Calculated properties

## triclinic C15H14O5S (P-1)
r2SCAN+rVV10 shifted to the HSE06 gap results
refractive index for 589 nm light polarised at an angle of 50° to the a-axis: 1.58
refractive index for 589 nm light polarised at an angle of 45° to the a-axis: 1.90
refractive index at 33° from [001] at a wavelength of 589 nm: 1.96

## Li7P3S11 (P-1)
r2SCAN shifted to the HSE06 gap results
refractive index for 589 nm light polarised at an angle of 31° to the a-axis: 2.15
refractive index n at 43° from [010] (λ = 589 nm): 2.15
refractive index at 12° from [001] at a wavelength of 589 nm: 2.19

## C12H22N2O3S (Pc)
r2SCAN+rVV10 shifted to the HSE06 gap results
refractive index at 20° from [001] at a wavelength of 589 nm: 1.56
nb(589 nm): 1.70
refractive index for 589 nm light polarised at an angle of 59° to the a-axis: 1.81

## triclinic Hf3Lu4O12 (P-1)
r2SCAN shifted to the HSE06 gap results
refractive index n at 53° from [010] (λ = 589 nm): 2.00
refractive index for 589 nm light polarised at an angle of 29° to the a-axis: 2.03
refractive index n at 39° from [010] (λ = 589 nm): 2.04

## rhombohedral Ra2MgB2O6 (R-3m)
r2SCAN shifted to the HSE06 gap results
refractive index for 589 nm light polarised normal to the c axis: 1.84
c-axis refractive index at 589 nm: 1.77

## tetragonal GdCsTe4 (P4/nbm)
r2SCAN+rVV10 shifted to the HSE06 gap results
refractive index for 589 nm light polarised normal to the c axis: 4.36
c-axis refractive index at 589 nm: 2.57

## monoclinic Nb2CoCa2O8 (C2/c)
r2SCAN+U shifted to the HSE06 gap results
refractive index for 589 nm light polarised at an angle of 24° to the a-axis: 2.13
nb(589 nm): 2.16
refractive index at 25° from [001] at a wavelength of 589 nm: 2.20

## rhombohedral V3CrMg2S8 (R-3m)
r2SCAN shifted to the HSE06 gap results
refractive index for 589 nm light polarised normal to the c axis: 3.29
c-axis refractive index at 589 nm: 2.81